Computed values

[PBEsol on HSE06 geometries] α-quartz O2Si (P3_221, No. 154), substitutional Hf impurity at the Si site neighboring an O monovacancy, charge -1, spin 1/2, about C1 symmetry, nucleus: O with 2 Si at 1.61 to 1.62 Å, 3.5 Å from the atom with the most spin (remark: a lower, rearranged state exists): isotropic ¹⁷O hyperfine coupling a = -27.0 MHz, axial ¹⁷O hyperfine coupling b (A∥ = a + 2b) = -0.87 MHz, quadrupole coupling eQVzz/h of ¹⁷O = -5.09 MHz, net spin on the atom (in its Voronoi cell) = 0.040 electrons
[DD-PBE0 on HSE06 geometries] monoclinic HfO2, interstitial Ru atom, charge -1, spin 1/2, about C1 symmetry, nucleus: O with 3 Hf at 2.03 to 2.12 Å, 2.85 Å from the atom with the most spin (remark: this charge is never the stable one): isotropic ¹⁷O hyperfine coupling a = -17.2 MHz, axial ¹⁷O hyperfine coupling b (A∥ = a + 2b) = -6.10 MHz, quadrupole coupling eQVzz/h of ¹⁷O = -0.71 MHz, net spin on the atom (in its Voronoi cell) = 0.047 electrons
[HSE06] sapphire (Al2O3), substitutional C impurity at the O site, charge -1, spin 1/2, about C2 symmetry, nucleus: O with 4 Al at 1.84 to 1.99 Å, 2.79 Å from the atom with the most spin, mean of 2 alike: isotropic ¹⁷O hyperfine coupling a = -3.54 MHz, axial ¹⁷O hyperfine coupling b (A∥ = a + 2b) = -1.79 MHz, quadrupole coupling eQVzz/h of ¹⁷O = 2.97 MHz, field-gradient asymmetry η = 0.43, net spin on the atom (in its Voronoi cell) = 0.011 electrons, net p spin on the atom (in its PAW sphere) = 0.007 electrons